Computed values

Q: What does r2SCAN+rVV10 give for AgAlS₂ [P3m1]?
A: The share of S p in the valence edge is 78 % and the share of Ag d in the valence edge is 16 %.